DFT results

SrSb (space group P$\bar{6}$2m, No. 189), 121Sb nuclear gamma resonance (NGR) spectrum
functional: r²SCAN+rVV10
site-averaged isomer shift δ$_{IS}$ (rel. to InSb): 0.54 mm/s

ordered Na$_2$Mg$_{0.5}$Cd$_{0.5}$Pb (space group P$\bar{6}$m2, No. 187)
functional: HSE06
computed E$_{gap}$: 0.00 eV

Y5As4Se (space group Immm)
functional: r2SCAN
shear modulus of elasticity: 57.3 GPa
Young modulus: 139 GPa
ν: 0.22
density: 5.57 g/cc
hydrostatic bulk modulus: 82.2 GPa
universal elastic anisotropy index: 0.50

Fe$_4$MnTa$_5$ (space group P4/mmm, No. 123)
functional: r2SCAN
computed E$_{gap}$: 0.00 eV

HgCrSe$_2$O$_8$ (space group C2/m, No. 12)
functional: r2SCAN
Hg-projected spin moment magnitude from a calculation with spin-orbit coupling: 0.35 μB
Cr-projected spin moment magnitude from a calculation with spin-orbit coupling: 2.37 μB

PtSr$_2$SbO$_6$ (space group C2/m, No. 12)
functional: r2SCAN
O 2p orbital occupancy per atom: 5.1
centroid of the occupied O 2p PDOS (E$_{VBM}$ = 0): -2.77 eV

Mg3Ir2In (space group Cmmm)
functional: r2SCAN
D(E$_F$) with spin-orbit interaction: 0.29 per eV per atom

In$_{21}$Pd$_{10}$La$_4$ (space group C2/m, No. 12)
functional: r2SCAN
interband ε$_2$ at 0.5 eV: 82
interband ε$_2$ at 0.75 eV: 52
interband ε$_2$ at 1 eV: 39
interband ε$_2$ at 1.25 eV: 34
interband ε$_2$ at 1.5 eV: 31
interband ε$_2$ at 2 eV: 23